Task: estimate the rev-vdW-DF2 result for Rb₂AgSb (#63).
Answer: mean electron effective mass 0.36 m_e

Q: What does r2SCAN+D3(BJ) give for CdGa₂GeO₆ (#164)?
A: The density is 6.043 g/cm³, the mean distance to the nearest neighbour is 1.902 Å, the lattice constant a is 3.065 Å, the lattice constant c is 14.20 Å and the mean distance from the Ge site to its 6 nearest neighbours is 1.977 Å.

Task: estimate the PET-OMat-S (machine-learned potential) result for Ba2BiTaO6 (C2/m) (+2% uniaxial strain along [001]).
Answer: volume 16.3 Å³/atom

Task: estimate the HSE result for PbGe₂Te₃ (#8) (under biaxial strain of +2% in the (001) plane, other dimensions fixed).
Answer: calculated smallest direct gap 1.291 eV

Task: estimate the r²SCAN result for rock-salt indium monotelluride (+3% shear deformation between [001] and [110]).
Answer: lowest optical phonon at the zone centre (negative if imaginary) 79.71 cm⁻¹

Task: estimate the DFT-LDA result for Nb₄Ru (#87).
Answer: calculated band gap 0.00 eV

Task: estimate the MACE-MPA-0+D3(BJ) (machine-learned potential) result for CaO₄Br₂ (#68).
Answer: shear modulus (Hill average) 14.32 GPa, Young's modulus (Hill average) 34.52 GPa and Poisson's ratio (Hill average) 0.205

Task: estimate the GGA-PBEsol result for Sc₂MoGa₃ (#166).
Answer: elastic Debye temperature 415.4 K